Simulation summary

With PBEsol ΔSCF on HSE06 geometries, we obtain for an N atom (bonded to 2 Si at 1.74 to 1.75 Å and 1 Ga at 1.92 Å; 3.0 Å from the defect's centre; 1.1 Å into the amorphous Si3N4 from the interface at the Ga face (0001) of GaN) at an N vacancy (charge 0; spin moment 1 μB; 1.4 Å into the GaN from the interface at the Ga face (0001) of GaN) in a stack of Si3N4 on polar-face GaN (remark: atoms' shifts narrowly missed their lab check; one small model of the interface; the mean of any spin-split line) an EB(N 1s, with defect) − EB(N 1s, same atom without defect) of -0.06 eV.
With RPBE ΔSCF on r2SCAN+rVV10 geometries, we obtain for an N atom (in C3H2CoNO4; bonded to H, O and Co, and to Ru of the surface) of reacted Co(CO)3(NO) (turned into C3HCoNO4 (with H from the slab, on H and Ru)) on H_fcc/Ru(0001) at θ_H = 1 (coverage 0.99 per nm²) (remark: not checked against measurements; other products may be lower) a N 1s CLS with the bare substrate's work function added, vs. gaseous Co(CO)3(NO) (N site bonded to O and Co) of -4.07 eV.
Calculations on an N atom (bonded to 2 H and C, and to Mo of the surface) of intact adsorbed aniline on bare Mo(110) (coverage 0.89 per nm²) with r2SCAN ΔSCF on r2SCAN+rVV10 geometries (remark: not checked against measurements) yield a core-level N 1s binding-energy shift (relative to N bonded to 2 H and C in gaseous aniline, after adding the adsorbate-free surface's work function) of -0.12 eV, an initial-state part of the N 1s shift (relative to N bonded to 2 H and C in gaseous aniline, after adding the adsorbate-free surface's work function) of 2.58 eV and a final-state (screening) part of the N 1s shift (relative to N bonded to 2 H and C in gaseous aniline, after adding the adsorbate-free surface's work function) of -2.70 eV.
With RPBE ΔSCF on r2SCAN+rVV10 geometries, we obtain for an N atom (in C6H18N3Si; bonded to 2 C and Si, and to Ru of the surface) of reacted SiH(NMe2)3 (split into C6H18N3Si (on Ru) and H (on Ru)) on bare RuAl(110) (coverage 1.00 per nm²) (remark: not checked against measurements; other products may be lower) a N 1s core-electron binding energy shift (ΔCEBE) from N attached to 2 C and one Si in gaseous (Me2N)3SiH, with the substrate's pre-adsorption work function φ added of -0.33 eV.
With r2SCAN ΔSCF, we obtain for a nearest-neighbor B_Al–O_N pair in 2H-aluminium nitride (charge +1, atom: N with 1 B at 1.53 Å and 3 Al at 1.96 to 1.98 Å, 1.5 Å from the defect) (remark: such values missed their lab check) a N 1s core-level shift relative to the perfect crystal of 1.30 eV, an initial-state contribution to the N 1s core-level shift relative to the perfect crystal of 1.35 eV and a final-state contribution to the N 1s core-level shift relative to the perfect crystal of -0.05 eV.
With r2SCAN ΔSCF, we obtain for Ga_Si in β-trisilicon tetranitride (charge -1, atom: N with 2 Si at 1.68 Å and 1 Ga at 1.88 Å, 1.9 Å from the defect) (remark: such values missed their lab check) a nitrogen 1s core-electron binding energy minus its value at the same site in the defect-free lattice of -1.31 eV, a N 1s core-level binding energy shift relative to the average over N sites in the perfect crystal of -1.21 eV, a N 1s initial-state CLS vs. the equivalent site in defect-free bulk of -1.20 eV and a core-hole screening component of the nitrogen 1s XPS chemical shift vs. the same crystallographic site in the defect-free crystal of -0.11 eV.
Calculations on an N atom (in C11H24N3Zr; bonded to H, 2 C and Zr; donating an H bond to O) of reacted ZrCp(NMe2)3 (turned into C11H24N3Zr (with H from the slab, on O)) on a-SiO2 with OH coverage of 4.1 nm⁻² (coverage 0.69 per nm²) with r2SCAN ΔSCF on r2SCAN+rVV10 geometries (remark: not checked against measurements; one small patch, and a learned potential made the glass; the surface is metastable, as it has a lower form; other products may be lower) yield a N 1s XPS peak shift on the binding-energy scale, referenced to the N site bonded to 2 C and Zr in the gas-phase ZrCp(NMe2)3 precursor of 1.87 eV, an initial-state part of the N 1s shift (relative to N bonded to 2 C and Zr in gaseous ZrCp(NMe2)3) of 1.77 eV and a final-state (screening) part of the N 1s shift (relative to N bonded to 2 C and Zr in gaseous ZrCp(NMe2)3) of 0.10 eV.
Calculations on an N atom (in C4H12N2Sn; bonded to 2 C and Sn; N-C 1.45 Å, N-Sn 2.02 Å) of reacted Sn(NMe2)4 (split into C4H12Cl2N2Sn (with Cl2 from the slab, with no bond to the surface) and 2 × C2H6N (on Si)) on Cl/Si(100)-(2×1) (1 ML, one Cl per dimer atom) (coverage 0.85 per nm²) with PBEsol ΔSCF on r2SCAN+rVV10 geometries (remark: not checked against measurements; other products may be lower) yield a N 1s binding energy shift with respect to N bound to 2 C and one Sn in gas-phase TDMASn of -0.06 eV.
Calculations on P_Ga in wurtzite gallium(III) nitride (charge +2, atom: N with 1 P at 1.69 Å and 3 Ga at 2.07 to 2.08 Å, 1.7 Å from the defect) with r2SCAN ΔSCF (remark: such values missed their lab check) yield a N 1s core-level shift relative to the perfect crystal of 1.80 eV, an initial-state contribution to the N 1s core-level shift relative to the perfect crystal of 1.73 eV and a final-state contribution to the N 1s core-level shift relative to the perfect crystal of 0.07 eV.
With PBEsol ΔSCF on HSE06 geometries, we obtain for an N atom (bonded to 3 Si at 1.71 to 1.75 Å; 2.2 Å from the defect's centre; 0.3 Å into the amorphous Si4O5N2 from the interface) at interstitial H (charge -1; 1.9 Å into the Si from the interface) in a stack of Si4O5N2 film on the Si(001) substrate (remark: atoms' shifts narrowly missed their lab check; one small model of the interface) an EB(N 1s, with defect) − EB(N 1s, same atom without defect) of -0.98 eV, an initial-state part of the defect-induced N 1s BE shift (same atom, with vs. without the defect) of -0.98 eV and a final-state (screening) contribution to the N 1s binding energy shift relative to the same atom in the defect-free structure of 0.00 eV.
With PBEsol ΔSCF on r2SCAN geometries, we obtain for B_N in cubic boron nitride (charge -2, atom: N with 4 B at 1.52 to 1.60 Å, 2.6 Å from the defect) (remark: such values missed their lab check) a N 1s core-level shift relative to the perfect crystal of -1.62 eV.
With HSE06 ΔSCF, we obtain for an N atom (bonded to 1 H at 1.02 Å, 2 Si at 1.82 Å and 1 Ga at 2.01 Å; bonded to the added H; 1.2 Å into the amorphous Si3N4 from the interface at the metal face (0001) of Al0.25Ga0.75N) at interstitial H (charge +1; 1.5 Å into the amorphous Si3N4 from the interface at the metal face (0001) of Al0.25Ga0.75N) in a stack of Si3N4 on polar-face Al0.25Ga0.75N (remark: atoms' shifts narrowly missed their lab check; one small model of the interface; includes this model's interface dipole) a N 1s CLS vs. the mean BE in the defect-free Al0.25Ga0.75N interior of 2.25 eV.
Calculations on an N atom (in C3H8HfN; bonded to 2 C and Hf) of the adsorbed product of the step O-H* + (O)2Hf(NEtMe)2* → (O)3Hf(NEtMe)* + HNEtMe (earlier: Hf(NEtMe)4 binds at O-H and loses NEtMe as HNEtMe, then the grafted group loses NEtMe as HNEtMe to another O-H) on hydroxylated α-Al2O3(0001), with 15.3 bridging OH per nm² (coverage 0.73 per nm²) with PBEsol ΔSCF on r2SCAN+rVV10 geometries (remark: not checked against measurements; the product may have lower forms) yield a N 1s BE shift with respect to N attached to 2 C and one Hf in gas-phase tetrakis(ethylmethylamino)hafnium of -1.17 eV.
With r2SCAN ΔSCF on r2SCAN+rVV10 geometries, we obtain for an N atom (bonded to 2 C and Ta; N-C 1.45 to 1.47 Å, N-Ta 2.06 Å) of intact adsorbed Ta(NMe2)5 on bare Ir(111) (coverage 0.98 per nm²) (remark: not checked against measurements; partly dissociated, with a bond stretched by over 18%) a core-level N 1s binding-energy shift (relative to N bonded to 2 C and Ta in gaseous Ta(NMe2)5, 1.44, 1.45 and 2.03 Å from its heavy neighbours, after adding the adsorbate-free surface's work function) of 0.54 eV, an initial-state part of the N 1s shift (relative to N bonded to 2 C and Ta in gaseous Ta(NMe2)5, 1.44, 1.45 and 2.03 Å from its heavy neighbours, after adding the adsorbate-free surface's work function) of 2.55 eV and a final-state (screening) part of the N 1s shift (relative to N bonded to 2 C and Ta in gaseous Ta(NMe2)5, 1.44, 1.45 and 2.03 Å from its heavy neighbours, after adding the adsorbate-free surface's work function) of -2.01 eV.
With PBEsol ΔSCF on r2SCAN+rVV10 geometries, we obtain for an N atom (bonded to 2 C and Si) of intact adsorbed SiH(NMe2)3 on bare, unpassivated amorphous InGaZnO4 (coverage 0.86 per nm²) (remark: not checked against measurements; one small patch, and a learned potential made the glass; at best metastable, as a reacted form is lower; a bond of the surface opens) a N 1s core-level shift (CLS) referenced to N with 2 C and one Si as bonded neighbors in the free tris(dimethylamino)silane (3DMAS) molecule of 0.33 eV.
Calculations on an N atom (bonded to 2 C and Zr, and to Si of the surface; one of 3 alike) of intact adsorbed Zr(NMe2)4 on Si-terminated bare CoSi2(111) surface (outermost trilayer Si-Co-Si) (coverage 0.91 per nm²) with RPBE ΔSCF on r2SCAN+rVV10 geometries (remark: not checked against measurements) yield a N 1s XPS chemical shift vs. N bonded to 2 C and Zr in gas-phase Zr[N(CH3)2]4 (adsorbate-free surface work function added) of 1.16 eV.